bond scission of adsorbed AlHI that gives AlI* and H* on copper (111) / harmonic transition-state theory on optB88-vdW//rev-vdW-DF2 (remark: the same calculation in rev-vdW-DF2 missed its lab check on barriers) / lg(k_rev/s⁻¹) at 300 °C, site-normalised, unit coverages: 10.9